DFT results

Calculations on an F atom (bonded to W; F-W 1.85 Å) of intact adsorbed WF6 on bare monoclinic ZrO2(-111) (coverage 0.75 per nm²) with r2SCAN on r2SCAN+rVV10 geometries (remark: at best metastable, as a reacted form is lower) yield a Bader charge of F (ground state) of -0.57 e.
With r²SCAN, we obtain for one additional F atom incorporated in an amorphous Ta$_{75}$Si$_{25}$ matrix (in one cell, at the highest saddle of the easiest endless path, with nearby atoms Ta 2.14, Ta 2.17, Ta 2.29, Ta 2.31 Å away) (remark: a learned potential made the glass) a Bader charge of F of -0.86 e, a rough partial volume of F of 8.7 Å³ and a largest displacement of a host atom (one of Si) of 0.54 Å.